According to r²SCAN+rVV10, the band of the Si-H stretch of SiH bonded to three Si (2 modes per cell) beside the reacting site before the step SiH2Cl2(g) → SiHCl2* + H* (at two neighbouring top atoms (bare Si and bare Si)) on otherwise H-covered Si(111) (1.2 nm² cell) has an intensity-weighted centroid of the harmonic frequencies of 2148 cm-1, an anharmonic vibrational frequency in the Morse approximation of 2069 cm-1 and a harmonic freq. (deuterated, H → D) of 1545 cm-1.
According to DFT-PBEsol, the band of the O-H stretch of OH bonded to Si (one mode per cell) at the reacting site after the step Hf-O-H* + TiCl4 → Hf-O-TiCl3* + HCl (earlier: HfCl4 binds at O-H and loses Cl as HCl, then H2O replaces the grafted group's Cl with OH, releasing HCl (three times)) on (101) surface of α-cristobalite SiO2 with 4.9 Q³ silanols/nm² (1.6 nm² cell) (remark: such values missed their lab check in r2SCAN+rVV10; the product may have lower forms) has a vibrational frequency in the harmonic approximation of 3649 cm-1.
At the r²SCAN+rVV10 level, a loss peak (mostly the scissor of NH2 bonded to Hf and Si) in the infrared difference spectrum (after less before, reacting groups only, field normal to the surface, 20 cm-1 line width) of the step N-Hf(NH2)(NMe2)2* + NH3 → N-Hf(NH2)2(NMe2)* + HNMe2 (earlier: Hf(NMe2)4 binds at N-H and loses NMe2 as HNMe2, then NH3 replaces the grafted group's NMe2 with NH2, releasing HNMe2) on β-Si3N4(0001) (NH2: 6.0 nm⁻², NH: 6.0 nm⁻²) (1.5 nm² cell) (remark: such values missed their lab check in r2SCAN+rVV10; the product may have lower forms) shows a vibrational frequency in the harmonic approximation of 1580 cm-1.